Task: estimate the ωB97M-V/SMD//B3LYP-D4 result for the intermediate state in Al-N bond cleavage by HF(aq) in AlN modeled as the cluster AlCl2(H2O)-NH2 (3 further explicit waters, etchant at 1 mol/L, a path on which the metal first binds the new group; at this point: with the bond whole and a new group other than water on the metal).
Answer: Al-N WBO (bond to leaving group) 0.36, intrinsic atomic orbital (IAO) charge on the Al center 1.24 e, IAO atomic charge on the departing N atom -0.80 e and Al-F Wiberg bond order (new bond) 0.43